Computed values

| Formula | Symmetry | Case | Method | Remark | Energy of formation [eV] |
|---|---|---|---|---|---|
| Ba4PtO6 | R-3c | neutral O vacancy, 44-atom cell, from the pure elements | HSE06 | - | 2.65 |
| TaW$_3$SSe$_7$ | Cm, no. 8 | neutral tungsten monovacancy (next to 2 S and 4 Se), 24-atom supercell, referenced to the pure elements | PET-OMAD-S (machine-learned potential) | doubtful: it includes the strain energy of another functional's geometry | 5.06 |